DFT results

With PBEsol on r2SCAN+rVV10 geometries, we obtain for a slab model of the monoclinic ZrO2 (111) surface (P21/c, free-standing, 5 cation layers) (2 × (O → 2 F) per face per cell, cell area 49 Å²) (remark: not checked against measurements) a surface energy (mean of both faces, relative to the crystal and free HF and H2O at 0 K) of 0.02 J/m², an energy relative to the bulk monoclinic (P21/c) phase and free HF and H2O at 0 K of 5.9 meV per cation, an energy change from the bare film (per O replaced by 2 F, taking up HF and giving off H2O, negative if favorable) of -1.949 eV and a magnitude of the difference between its faces' vacuum levels of 0.00 eV.
With r2SCAN+rVV10, we obtain for a free-standing (101) film of 7 cation layers cut from non-polar orthorhombic (Pbcn) HfO2 (indexed on a 4.9 × 5.7 × 5.2 Å cell, bare) (remark: not checked against measurements) a surface energy (mean of both faces) of 1.97 J/m², an energy relative to the bulk monoclinic (P21/c) phase of 835.2 meV per cation, an energy of the crystal that it was cut from relative to the bulk monoclinic (P21/c) phase of 120.4 meV per cation and a magnitude of the difference between its faces' vacuum levels of 0.31 eV.